Crystal & Case & Functional & Length of the new H-Al bond in the product [Å] \\
\hline
AlN(0001) with co-adsorbed H on surrounding sites & reaction C2H5* → H* + C2H4(g) (β-hydride elimination; the group's β H atom goes to a surface Al atom that is two bonds from its site) at two neighbouring top atoms (Al-C2H5 and Al-H), H adatoms at 0.75 per surface atom, 1.00 nm² cell & r²SCAN+rVV10 & 1.58 \\